Calculations on Be on Ga's site next to Ti on Ga's site in β-Ga2O3 (C2/m) (charge +1, spin 1/2, on the Ga site with 4 O at a mean 1.84 Å and the Ga site with 6 O at a mean 2.00 Å, about Cs symmetry, nucleus: Ga with 6 O at 1.94 to 2.10 Å, 4.18 Å from the atom with the most spin, mean of 2 alike) with r2SCAN on HSE06 geometries yield a ⁶⁹Ga nuclear quadrupole coupling eQV_zz/h of 8.69 MHz and a N↑ − N↓ in the atom's Voronoi cell of 0.000 electrons. Calculations on ruthenium in an interstitial position (Ru_i) in wurtzite gallium(III) nitride (charge +1, spin 1/2, about Cs symmetry, nucleus: Ga with 4 N at 1.83 to 2.08 Å and 1 Ru at 2.28 Å, 2.28 Å from the atom with the most spin) with HSE06 (remark: this charge is never the stable one) yield a ⁶⁹Ga nuclear quadrupole coupling eQV_zz/h of -69.8 MHz, a η of 0.14, a N↑ − N↓ in the atom's Voronoi cell of -0.004 electrons, a net s-electron spin within the atom's projector augmented-wave sphere of -0.002 electrons, a p-projected spin magnetization within the atom's PAW sphere of -0.002 electrons and an integrated d spin density inside the atomic PAW sphere of -0.001 electrons.